Calculated properties

Task: estimate the PBEsol result for the (110) facet of monoclinic Nb6C5 (9.0 Å thin film).
Answer: density of states within about 0.2 eV of the Fermi level 0.504 states/eV per atom

Q: What does PET-MAD-S 1.6 (machine-learned potential) give for tetragonal GaAlP2 (gallium aluminum phosphide) (P-4m2)?
A: The volume is 20.4 Å³/atom.

Task: estimate the HSE06 result for the (110) facet of orthorhombic TiSnS4 (titanium tin sulfide) (Imma) (7.6 Å thin film).
Answer: ionization energy 6.73 eV

Task: estimate the rev-vdW-DF2 result for trigonal Pt4S3Se5 (P3m1).
Answer: lattice constant a 3.706 Å and lattice constant c 19.86 Å

Q: What does r2SCAN give for the (100) facet of monoclinic W-Mo compound W2Mo (C2/m) (9.5 Å thin film)?
A: The work function is 4.00 eV.

Q: What does LDA give for a sheet of ZrTe2 (P-3m1) (1 layer)?
A: The work function is 5.11 eV.

Task: estimate the PBE result for the point defect Hf_Mn in hexagonal manganese diboride (P6/mmm) (1 out of 8).
Answer: density of states within about 0.4 eV of the Fermi level 0.332 states/eV per atom, spin polarisation near the Fermi level -5.22 %, net spin moment of the cell 2.853 μB and largest spin moment on one atom 2.292 μB

Q: What does PBEsol give for cubic Mn2RuGe (manganese ruthenium germanide) (F-43m) (remark: doubtful)?
A: The volume is 12.3 Å³/atom.

Q: What does PBE give for the (11-20) surface of δ-WN (P-6m2) (5.7 Å film)?
A: The surface energy is 1.66 J/m2.

Q: What does PBE+D3(BJ) give for monoclinic NbMoS4 (niobium molybdenum sulfide) (Cm)?
A: The lattice constant a is 11.84 Å, the lattice constant b is 3.234 Å, the lattice constant c is 5.611 Å, the density is 4.966 g/cm³, the mean distance to the nearest neighbour is 2.417 Å and the β of the conventional cell is 99.17 °.

Task: estimate the PBEsol result for monoclinic Ta5NbAs2P4 (Cm).
Answer: density 10.99 g/cm³, mean distance to the nearest neighbour 2.523 Å, lattice constant a 11.86 Å, lattice constant b 3.352 Å, lattice constant c 10.07 Å and β of the conventional cell 106.3 °

Task: estimate the PBEsol result for the (010) facet of orthorhombic HfTi3N2 (hafnium titanium nitride) (Amm2) (3.5 Å thin film).
Answer: surface energy 2.41 J/m2

Task: estimate the PBEsol result for a neutral Sn-on-Ge antisite (site 1 of 2) in SnGe2SiO8 (Cmm2) (24-atom cell, from the pure elements) (remark: doubtful: it includes the strain energy of another functional's geometry).
Answer: formation energy 0.28 eV

Task: estimate the PBEsol result for a (11-20) film of PdTe (about 10 Å thick, with Ca for the outermost Pd).
Answer: density of states within about 0.2 eV of the Fermi level 0.533 states/eV per atom

Task: estimate the PET-OMAD-S (machine-learned potential) result for rhombohedral PbCdSSe (R3m) (remark: without LO-TO splitting).
Answer: highest zone-center phonon frequency 207 cm-1

Q: What does PET-OMat-S (machine-learned potential) give for monoclinic Li-Mg-Sn compound LiMg2Sn (Cm)?
A: The formation energy is -0.13 eV/atom.